DFT results

Crystal & Case & Functional & Remark & ⁷¹Ga quadrupolar coupling constant C_Q [MHz] & η (EFG) \\
\hline
InGaZnO$_4$ quenched into the amorphous state at 3 K ps⁻¹ & Ga atom (bonded to 5 O; 2.45 Å from the defect) at interstitial H (charge -1; as a hydroxyl; nearest metals In at 2.3 Å, Ga at 2.5 Å, In at 2.5 Å, Ga at 2.8 Å and Zn at 3.0 Å) & r2SCAN & such values missed their lab check; a learned potential made the glass; metals trap two of the electrons, and in HSE06 such forms are almost never as stable as charge +1 & 21.1 & 0.29 \\